Simulation summary

DFT-PBEsol gives tetragonal ThCu$_{2}$Ge$_{2}$(100) surface (I4/mmm) (6.2 Å slab) an average nearest-neighbor distance of 2.536 Å, a height difference between the highest and lowest nuclei in the film of 4.446 Å and a minimum nearest-neighbour distance of 2.372 Å.
DFT-PBEsol gives rhombohedral nickel sulphide(11$\bar{2}$0) surface (9.4 Å slab) an average nearest-neighbor distance of 2.182 Å, a height difference between the highest and lowest nuclei in the film of 8.057 Å and a minimum nearest-neighbour distance of 2.162 Å.
DFT-PBEsol gives a slab cut parallel to the (001) plane of scandium(III) nitride (roughly 11 Å in thickness, outermost Sc sites occupied by Ti) an average nearest-neighbor distance of 2.084 Å, a distance between the outermost atomic planes of 8.726 Å and a nearest-neighbour separation between a substitutional atom and the host film of 1.925 Å.
PBE+D3(BJ) gives a freestanding sheet of monoclinic ordered WS$_{1.5}$Se$_{0.5}$ (Cm) (2 ML) an average nearest-neighbor distance of 2.428 Å, a distance between the outermost atomic planes of 9.492 Å and an average layer-to-layer distance of 6.186 Å.